Calculated properties

At the DFT (PBEsol) level, the (010) surface of SnGe5 (tin germanide) (Imm2, no. 44) (d_slab = 6.2 Å, hydrogen termination) shows a distance between the slab's top and bottom atomic planes, not counting H of 4.197 Å and a d_min (non-H atoms only) of 2.437 Å. At the DFT (PBEsol) level, the (001) surface of open-framework elemental silicon (Si24) (d_slab = 6.3 Å, hydrogen termination) shows a distance between the slab's top and bottom atomic planes, not counting H of 3.933 Å and a d_min (non-H atoms only) of 2.332 Å. At the DFT (PBEsol) level, the (001) surface of diamond-cubic germanium (Fd-3m, no. 227) (d_slab = 10.0 Å, hydrogen termination) shows a distance between the slab's top and bottom atomic planes, not counting H of 8.427 Å and a d_min (non-H atoms only) of 2.442 Å. At the DFT (PBEsol) level, the (100) surface of Ge5C (I-4m2) (7.5 Å film, hydrogen-capped) shows a distance between the slab's top and bottom atomic planes, not counting H of 5.812 Å and a d_min (non-H atoms only) of 1.989 Å. According to DFT (PBE), the (11-20) surface of ordered Ge0.75Sn0.25 (R3m, no. 160) (d_slab = 4.2 Å, hydrogen termination) has a distance between the slab's top and bottom atomic planes, not counting H of 2.174 Å and a d_min (non-H atoms only) of 2.463 Å. At the DFT (PBE) level, the (110) surface of zinc-blende SiGe (F-43m) (7.9 Å film, hydrogen-capped) shows a distance between the slab's top and bottom atomic planes, not counting H of 5.869 Å and a d_min (non-H atoms only) of 2.404 Å. According to r2SCAN meta-GGA, the (100) surface of ordered Sn0.25Si0.75 (P2/m, no. 10) (d_slab = 17.1 Å, hydrogen termination) has a distance between the slab's top and bottom atomic planes, not counting H of 16.22 Å and a d_min (non-H atoms only) of 2.319 Å. According to DFT (PBE), the (010) surface of ordered Si0.75Ge0.25 (Cc, no. 9) (d_slab = 13.5 Å, hydrogen termination) has a distance between the slab's top and bottom atomic planes, not counting H of 11.39 Å and a d_min (non-H atoms only) of 2.320 Å. According to r2SCAN meta-GGA, the (11-20) surface of GeSi2 (P3m1, no. 156) (d_slab = 5.8 Å, hydrogen termination) has a distance between the slab's top and bottom atomic planes, not counting H of 3.881 Å and a d_min (non-H atoms only) of 2.341 Å. At the DFT-LDA level, the (110) surface of 3C-carborundum (d_slab = 9.2 Å, hydrogen termination) shows a distance between the slab's top and bottom atomic planes, not counting H of 7.647 Å and a d_min (non-H atoms only) of 1.859 Å. According to r2SCAN meta-GGA, the (11-20) surface of Si3Ge2Sn (P3m1) (8.1 Å film, hydrogen-capped) has a distance between the slab's top and bottom atomic planes, not counting H of 6.357 Å and a d_min (non-H atoms only) of 2.339 Å. According to DFT (PBE), the (10-10) surface of lonsdaleite (carbon) (P6_3/mmc, no. 194) (d_slab = 8.7 Å, hydrogen termination) has a distance between the slab's top and bottom atomic planes, not counting H of 7.202 Å and a d_min (non-H atoms only) of 1.533 Å. According to DFT (PBE), the (110) surface of Sn2GeSi (C2/m) (12.2 Å film, hydrogen-capped) has a distance between the slab's top and bottom atomic planes, not counting H of 10.77 Å and a d_min (non-H atoms only) of 2.391 Å. At the DFT (PBEsol) level, the (11-20) surface of ordered Sn0.25Si0.25Ge0.5 (R3m, no. 160) (d_slab = 6.2 Å, hydrogen termination) shows a distance between the slab's top and bottom atomic planes, not counting H of 4.275 Å and a d_min (non-H atoms only) of 2.390 Å. At the DFT (PBEsol) level, the (100) surface of Ge4Si (C2/m) (17.2 Å film, hydrogen-capped) shows a distance between the slab's top and bottom atomic planes, not counting H of 16.02 Å and a d_min (non-H atoms only) of 2.349 Å. According to DFT (PBE), the (11-20) surface of Ge5Si (P3m1, no. 156) (d_slab = 6.1 Å, hydrogen termination) has a distance between the slab's top and bottom atomic planes, not counting H of 3.996 Å and a d_min (non-H atoms only) of 2.411 Å. According to DFT (PBE), the (10-10) surface of Ge3Si (P63mc) (3.5 Å film, hydrogen-capped) has a distance between the slab's top and bottom atomic planes, not counting H of 2.254 Å and a d_min (non-H atoms only) of 2.414 Å. At the DFT (PBE) level, the (11-20) surface of Ge2Sn (P-3m1, no. 164) (d_slab = 4.3 Å, hydrogen termination) shows a distance between the slab's top and bottom atomic planes, not counting H of 2.151 Å and a d_min (non-H atoms only) of 2.460 Å. At the DFT (PBEsol) level, the (10-10) surface of SnC (P63mc) (12.3 Å film, hydrogen-capped) shows a distance between the slab's top and bottom atomic planes, not counting H of 11.27 Å and a d_min (non-H atoms only) of 2.159 Å. According to r2SCAN meta-GGA, the (100) surface of SnSi2Ge3 (Pmn2_1, no. 31) (d_slab = 6.1 Å, hydrogen termination) has a distance between the slab's top and bottom atomic planes, not counting H of 4.287 Å and a d_min (non-H atoms only) of 2.383 Å. According to DFT (PBEsol), the (110) surface of Sn (Ia-3) (11.2 Å film, hydrogen-capped) has a distance between the slab's top and bottom atomic planes, not counting H of 10.77 Å and a d_min (non-H atoms only) of 2.790 Å. According to DFT (PBEsol), the (11-20) surface of ordered Sn0.75Si0.25 (P3m1, no. 156) (d_slab = 4.4 Å, hydrogen termination) has a distance between the slab's top and bottom atomic planes, not counting H of 2.266 Å and a d_min (non-H atoms only) of 2.571 Å. According to DFT (PBE), the (010) surface of SnSiGe (Cm) (8.4 Å film, hydrogen-capped) has a distance between the slab's top and bottom atomic planes, not counting H of 6.421 Å and a d_min (non-H atoms only) of 2.405 Å. At the DFT (PBEsol) level, the (11-20) surface of ordered Si0.5Ge0.25Sn0.25 (R3m, no. 160) (d_slab = 4.1 Å, hydrogen termination) shows a distance between the slab's top and bottom atomic planes, not counting H of 2.106 Å and a d_min (non-H atoms only) of 2.339 Å.